DFT results

When an ordered monolayer of the silanetriol C6H8O3Si (O-H* + R-Si(OH)3 → O-Si(OH)2R* + H2O, R = phenyl) on hydroxylated (-111) surface of monoclinic ZrO2, with 4.5 bridging OH per square nanometre (coverage 4.51 molecules nm⁻², 2 per surface cell) is calculated with rev-vdW-DF2 (remark: this kind of calculation missed its lab check; the silanes aren't cross-linked; includes a rearrangement of the surface), the ML thickness (top atom of uncoated substrate to top atom of film, leaving out H) is 5.6 Å.
When an ordered monolayer of the carboxylic acid C13H23F3O2 (R-COOH → RCOO* + ½ H2, R = 12,12,12-trifluorododecyl) on clean Ir(111) single-crystal surface (coverage 4.49 molecules nm⁻², 2 per surface cell) is calculated with rev-vdW-DF2 (remark: this kind of calculation missed its lab check), the ML thickness (top atom of uncoated substrate to top atom of film, leaving out H) is 15.8 Å.